Task: estimate the r2SCAN (VASP, on a learned potential's structure, coarse mesh) result for a Ru (11-21) GB whose interstitial sites 1 and 3 are occupied by O and C solutes respectively.
Answer: segregation energy normalized by the number of defects -0.359 eV

Q: What does PET-MAD (a learned potential, grain ang: 16, relaxed ang: 12) give for a Σ5(310) grain boundary in W with B in hole 1, in a 3-fold cell?
A: The segregation energy normalized by the number of defects is -4.01 eV and the excess volume per unit area is 0.384 angstrom.

Q: What does PET-MAD (a learned potential) give for a Σ5(310) Cu grain boundary with S at both interstitial site 1 and the tight substitutional site?
A: The segregation energy normalized by the number of defects is -0.879 eV and the excess volume per unit area is 1.86 angstrom.

Task: estimate the r2SCAN (VASP, on a learned potential's structure, coarse mesh) result for a Σ9(221) grain boundary in Cu with C at interstitial sites 2 and 3 and substitutional C at the loose site.
Answer: segregation energy normalized by the number of defects -1.01 eV and GB energy -1.68 J/m2

Q: What does r2SCAN meta-GGA give for a Σ11(113) iridium grain boundary containing an interstitial oxygen impurity at site 1?
A: The segregation energy normalized by the number of defects is -1.54 eV, the GB energy is -1.41 J/m2, the excess volume per unit area is 0.895 angstrom and the RA product is 0.8223 fΩ m².

Q: What does LDA (Quantum ESPRESSO, on a learned potential's structure) give for a (20-23) GB in Ru with interstitial O at site 1, S substituting for Ru at the expanded site and the Ru atom at the compressed site removed?
A: The segregation energy normalized by the number of defects is -2.31 eV and the GB energy is -0.0278 J/m2.

Task: estimate the PET-MAD (a learned potential) result for the (110) twist grain boundary (Σ = 3) of Mo with one interstitial O atom in each of cavities 1 and 2.
Answer: segregation energy normalized by the number of defects -2.23 eV, GB energy -2.73 J/m2 and excess volume per unit area 0.632 angstrom

Q: What does PET-MAD (a learned potential) give for a (10-14) grain boundary in ruthenium with fluorine occupying interstitial position 2?
A: The segregation energy normalized by the number of defects is -2.76 eV, the GB energy is -0.0438 J/m2 and the excess volume per unit area is 0.506 angstrom.

Task: estimate the PET-MAD (a learned potential) result for a (11-22) GB in ruthenium decorated with S in void 1 and missing its tightly packed Ru atom.
Answer: segregation energy normalized by the number of defects -1.07 eV and excess volume per unit area 0.726 angstrom

Task: estimate the LDA (VASP, on a learned potential's structure, mesh ang: 60) result for the vacancy-containing Σ19(116) copper grain boundary (spacious atomic site vacant).
Answer: segregation energy normalized by the number of defects -0.125 eV and GB energy 1.37 J/m2

Task: estimate the PET-MAD (a learned potential) result for a Σ9(221) grain boundary in Cu with C in hole 1 and C in hole 3 and O for its roomy atom and S for its tight atom, in a 3-fold cell.
Answer: segregation energy normalized by the number of defects -0.583 eV, GB energy 0.226 J/m2 and excess volume per unit area 0.867 angstrom

Task: estimate the PET-MAD (a learned potential) result for a (10-15) grain boundary in ruthenium with carbon occupying interstices 1 and 2 and replacing the host atom at the spacious site.
Answer: segregation energy normalized by the number of defects -0.438 eV, GB energy 1.03 J/m2 and excess volume per unit area 0.738 angstrom

Q: What does r2SCAN meta-GGA give for a Σ11(113) copper grain boundary containing an interstitial oxygen impurity at site 1?
A: The segregation energy normalized by the number of defects is -0.632 eV, the GB energy is -0.6 J/m2 and the excess volume per unit area is 0.600 angstrom.

Q: What does PET-MAD (a learned potential) give for a 2-fold supercell of the (10-11) grain boundary in ruthenium with oxygen replacing the host atom at the compact site?
A: The segregation energy normalized by the number of defects is -0.2 eV, the GB energy is 0.277 J/m2 and the excess volume per unit area is 0.429 angstrom.

Task: estimate the PET-MAD (a learned potential) result for the W Σ13(510) GB with interstitial O at site 1.
Answer: segregation energy normalized by the number of defects -3.82 eV and excess volume per unit area 0.416 angstrom

Task: estimate the r2SCAN meta-GGA result for a Σ3(111) twin boundary in Ir with H occupying interstitial position 1.
Answer: segregation energy normalized by the number of defects -0.461 eV, GB energy -0.98 J/m2 and excess volume per unit area 0.545 angstrom

Q: What does PET-MAD (a learned potential) give for a Σ27(552) Mo GB with one S_Mo at the large-volume site and another at the small-volume site?
A: The segregation energy normalized by the number of defects is -1.81 eV, the GB energy is 0.388 J/m2 and the excess volume per unit area is 1.06 angstrom.

Q: What does r2SCAN meta-GGA give for the F-decorated Σ7(123) GB in W (interstitial position 1)?
A: The segregation energy normalized by the number of defects is -3.85 eV and the excess volume per unit area is 0.788 angstrom.

Q: What does PET-MAD (a learned potential) give for a Σ11(332) grain boundary in Mo with its roomy atom taken out?
A: The segregation energy normalized by the number of defects is -2.64 eV, the GB energy is 1.79 J/m2 and the excess volume per unit area is 0.171 angstrom.

Task: estimate the PET-MAD (a learned potential) result for the Σ3(111) GB in Mo with interstitial C (site 1) and a vacancy at the compressed site, in a 2× supercell.
Answer: segregation energy normalized by the number of defects -1.23 eV, GB energy 1.88 J/m2 and excess volume per unit area 0.352 angstrom

Task: estimate the r2SCAN meta-GGA result for a Σ11(113) grain boundary in copper, modeled in a 3-fold cell with carbon in interstice 1 and host atoms replaced by carbon at the large-volume site and sulfur at the small-volume site.
Answer: segregation energy normalized by the number of defects -0.748 eV, GB energy -0.775 J/m2, excess volume per unit area 1.09 angstrom and RA product 1.048 fΩ m²

Task: estimate the PET-MAD (a learned potential) result for a (10-15) grain boundary in Ru with B at interstitial sites 1 and 2.
Answer: segregation energy normalized by the number of defects -1.99 eV, GB energy -0.229 J/m2 and excess volume per unit area 0.425 angstrom

Q: What does PET-MAD (a learned potential) give for a Ru (10-12) grain boundary with C at interstitial site 1 and substitutional S at the tight site?
A: The segregation energy normalized by the number of defects is -0.158 eV, the GB energy is 0.444 J/m2 and the excess volume per unit area is 1.33 angstrom.